Formula  Symmetry  Theory  Shear modulus [GPa]  Young's modulus [GPa]
InGaAs2  Pmn21  r2SCAN+rVV10  36  90